Calculated properties

Compound & Symmetry & System & Functional & Remark & Result \\
\hline
non-crystalline In–Ga–Zn oxide with [In]:[Ga]:[Zn] = 1:1:2 & - & O atom (bonded to 2 In and 2 Zn; 2.41 Å from the defect) at an O vacancy (charge +2; the missing O was bonded to 1 In and 2 Zn; nearest metals Zn at 2.0 Å, Zn at 2.4 Å, In at 2.7 Å, Ga at 3.1 Å and Ga at 3.5 Å) & HSE06 on r2SCAN geometries & such values missed their lab check; a learned potential made the glass & ¹⁷O NMR quadrupolar coupling parameter C_Q -2.16 MHz \\
rutile GeO2 & No. 136 & Ga_Ge-Al_Ge, charge -1, spin 1/2, about Cs symmetry, nucleus: O with 1 Ge at 1.95 Å, 1 Al at 1.98 Å and 1 Ga at 2.05 Å, with the most spin & PBEsol on HSE06 geometries & - & ¹⁷O Fermi contact term -17.2 MHz; ¹⁷O anisotropic hfi parameter (A∥ − a)/2 -60.9 MHz; ¹⁷O quadrupole coupling constant -2.29 MHz; Voronoi spin population of the atom 0.410 electrons \\
reaction ScCl3(g) + 7/2 Si2Cl6(g) → ScSi(s) + 6 SiCl4(g) & - & - & CCSD(T) with measured sublimation enthalpies and rev-vdW-DF2's formation energy of the solid & - & ΔH_rxn(298 K) -0.44 eV \\
a-InZnO (In:Zn = 1:2) & - & O atom (bonded to 1 In and 2 Zn; to 1 In and 3 Zn without the defect; 2.41 Å from the defect) at an O vacancy (charge +2; the missing O was bonded to 2 In and 1 Zn; nearest metals In at 2.1 Å, Zn at 2.2 Å, In at 2.3 Å, Zn at 2.6 Å and Zn at 3.2 Å) & HSE06 on r2SCAN geometries & such values missed their lab check; a learned potential made the glass & ¹⁷O NMR quadrupolar coupling parameter C_Q 2.80 MHz \\